DFT results

With r2SCAN+rVV10, we obtain for a gain peak (mostly the O-H stretch of weakly hydrogen-bonded OH bonded to Si; the 2nd highest in wavenumber of 3 such) in the infrared difference spectrum (after less before, reacting groups only, field normal to the surface, 20 cm-1 line width) of the step Zr-O-H* + HfCl4 → Zr-O-HfCl3* + HCl (earlier: ZrCl4 binds at O-H and loses Cl as HCl, then H2O replaces the grafted group's Cl with OH, releasing HCl (three times)) on α-cristobalite SiO2(101) surface with 4.9 single silanol groups per nm² (supercell cross-section 1.6 nm²) (remark: such values missed their lab check in r2SCAN+rVV10; the product may have lower forms) a harmonic frequency of 3694 1/cm.